Computed values

Formula	Case	Method	Remark	ΔG‡ component at 25 °C from the electronic energy in vacuum [kJ/mol]	Continuum solvation contribution to ΔG‡ at 25 °C [kJ/mol]	ΔZPE‡ at 25 °C [kJ/mol]	Thermal enthalpy correction to ΔG‡ (excluding ZPE) at 25 °C [kJ/mol]	Entropy term (-TΔS) of the free energy barrier at 25 °C [kJ/mol]
oxidation of SiH(SiH3)F-SiH3 (a cluster analogue of silicon) at its Si-Si linkage by H2O2 plus HF in aqueous media	3 extra waters included explicitly, relative to the preassociated etchant at 1 M, multistep oxidation path	ωB97M-V/SMD//B3LYP-D4	this method missed its lab check	59.9	-31.4	0.9	0.3	51.3